* near-interfacial V_Ge center in a SiO2-on-Ge(001) stack, 2.0 Å into the Ge from interface 1, at a site bonded to 4 Ge: HSE06 hybrid DFT (remark: one site in one model; one charge is only metastable; not converged with the cell's size; this method missed its lab check) charge transition level above the Ge VBM for -4 → -3, at the fixed geometry of the initial charge state 1.14 eV, E_relax after vertical transition (-4 → -3) 0.02 eV, 1D configuration coordinate offset ΔQ, charge states -3/-4 3.2 amu^½ Å
* interstitial H near the GeO2/Ge(001) interface, 0.3 Å into the amorphous GeO2 from interface 1, bonded to 1 O at charge +1, bonded to 1 Ge at charge -1: HSE06 hybrid DFT (remark: one site in one model; one charge is only metastable; includes a wider rearrangement of the stack; the H stays a proton, with its electrons on the stack's own atoms; not converged with the cell's size; this method missed its lab check; includes rebonding) charge transition level above the Ge VBM for 0 → -1, at the fixed geometry of the initial charge state 0.53 eV, E_relax after vertical transition (0 → -1) 0.62 eV, 1D configuration coordinate offset ΔQ, charge states 0/-1 24.3 amu^½ Å